Simulation summary

We ran PBEsol on KMgBO3 (space group C2/c) and found that its bulk elastic modulus is 73 GPa.
We ran PET-OMat-S (machine-learned potential) on TaNb5N3 (space group Cm) and found that its bulk elastic modulus is 245 GPa.
We ran PBEsol on K2CdGeCl6 (space group #146) and found that its bulk elastic modulus is 30 GPa.
We ran PBEsol on SrCoAl6 (space group #123) and found that its bulk elastic modulus is 78 GPa.
When MgAlGaSnAs4 (space group #82) is calculated with PBE0, the bulk elastic modulus is 64 GPa.
When BaAg2InSn (space group #119) is calculated with PBEsol, the bulk elastic modulus is 54 GPa.
We ran PBEsol on CdHg3Zn2Se6 (space group #1) (remark: doubtful: differences from other cells or methods may come from unequal k-meshes, smearings or other settings) and found that its bulk elastic modulus is 55 GPa.
We ran PET-OMAD-S (machine-learned potential) on BaCaCuAg (space group #38) and found that its bulk elastic modulus is 29 GPa.